First-principles data

With DFT-r2SCAN, we obtain for a Ni4 Sb12 Sn1(211) slab (Im-3, cubic) (non-spin-polarized) an E_surf of 0.47 J/m2. Calculations on an Al4 In1 Sb5(100) slab (Imm2, orthorhombic) with r2SCAN+rVV10 yield an E_surf of 0.71 J/m2. With DFT-r2SCAN, we obtain for a Pb1 Pd3 Sn5(103) slab (P4/nmm, tetragonal) an E_surf of 0.58 J/m2. With DFT-r2SCAN, we obtain for a Ba8 Hf1 Ir4 O24 Ta3(111) slab (Pm-3m, cubic) an E_surf of 1.55 J/m2. Calculations on the (001) surface of Cs4Li3TaAs4 (I-42m) with r2SCAN+rVV10 yield an E_surf of 0.18 J/m2. With r2SCAN+rVV10, we obtain for an Al2 Na1 Ni2 Pt1 Rb1 Rh1 Si2(001) slab (Pmm2, orthorhombic) (non-spin-polarized) an E_surf of 0.20 J/m2. Calculations on the (0001) surface of LiIrAsP (P63mc) with DFT-r2SCAN yield an E_surf of 0.88 J/m2. With DFT-r2SCAN, we obtain for an O7 Re2(100) slab (P21/m, monoclinic) an E_surf of 0.15 J/m2.